Simulation summary

- GaSb (space group I$\bar{4}$m2, no. 119), (100) surface plane, 10.9 Å film: PBE electron work function 4.29 eV [experimental value: GaSb (F-43m): work function 4 eV (single crystal, (100) face, p-type)]
- ordered Mg$_{0.5}$Zn$_{0.5}$Se (space group P6$_{3}$mc, no. 186): rVV10 electron band mass 0.12 mₑ
- FeCoNi$_{2}$B$_{2}$ (space group Fmm2, no. 42), (110) surface plane, 5.4 Å film: PBE surface formation energy 2.43 J m-2
- MoRuGe$_{2}$ (space group P2$_{1}$, no. 4), (100) surface plane, 14.7 Å film: PBEsol mean density of states in a window of roughly ±0.2 eV centred on E$_{F}$ 0.741 states/eV per atom
- Na$_{3}$Sb (space group Cmcm, no. 63), neutral Sb self-interstitial (Sb$_\text{i}$), under -1.2% of biaxial strain in the (11-20) plane, 32-atom cell: PBEsol computed largest energy gap near the Fermi level 0.266 eV, computed electronic gap between occupied and empty levels 0.000 eV [experimental value: undoped Na3Sb (α, P63/mmc): band gap 1.1 eV]
- KIn$_{2}$Ga$_{2}$ (space group I4/mmm, no. 139): PET-OMAD-S (machine-learned potential) E$_{form}$ -0.14 eV atom⁻¹
- TaWMo$_{2}$S$_{8}$ (space group Pmm2, no. 25), neutral Mo monovacancy (V$_\text{Mo}$) (site 2 of 2), 24-atom cell, from the pure elements: PET-OMat-S (machine-learned potential) (remark: doubtful: it includes the strain energy of another functional's geometry) ΔE$_{f}$ 6.43 eV
- monoclinic InSe, isolated sheet, 3 layers: rev-vdW-DF2 IP 5.64 eV
- CsCl-type HfRu, (110) surface plane, 6.8 Å film: PBEsol mean density of states in a window of roughly ±0.2 eV centred on E$_{F}$ 0.645 states/eV per atom
- Cr$_{3}$Te$_{2}$Se (space group P$\bar{6}$m2, no. 187), (11$\bar{2}$0) surface plane, 7.6 Å film: PBE electron work function 4.21 eV
- L12 Fe$_{3}$Ni: rev-vdW-DF2 mean density of states in a window of roughly ±0.4 eV centred on E$_{F}$ 1.470 states/eV per atom, spin polarization near the Fermi level 17.07 %, largest on-site spin moment 1.706 Bohr magnetons
- Al$_{6}$P$_{3}$As$_{2}$Sb (space group C2, no. 5), (100) surface plane, 6.0 Å film: HSE03 IP 5.53 eV
- rutile TiO2 (space group P42/mnm): PBE average electronic part of the relative permittivity 7.924, long-wavelength refractive index n$_{∞}$ averaged over polarisation directions 2.815 [experimental value: electronic permittivity 7.37 (rutile, weighted mean over directions), refractive index 2.903 (rutile, at 589 nm, higher of two principal indices)]
- LiFeN (space group P6$_{3}$mc, no. 186), (11$\bar{2}$0) surface plane, 4.4 Å film: PBEsol (remark: doubtful) mean nearest-neighbour distance 1.811 Å, z$_{max}$ − z$_{min}$ of the slab's atomic positions 3.098 Å, minimum distance between any two atoms 1.685 Å
- ScZnAlO$_{4}$ (space group R3m, no. 160), Si-for-Al substitution (Si$_\text{Al}$), 1 in 4: PBEsol unit-cell parameter a 3.219 Å, c 25.26 Å, ⟨d⟩ from the doped site to its 5 NNs 1.759 Å, relative variation of the volume per atom 0.406 %
- ZrMoS$_{4}$ (space group P$\bar{6}$m2, no. 187): rev-vdW-DF2 mean density of states in a window of roughly ±0.4 eV centred on E$_{F}$ 0.186 states/eV per atom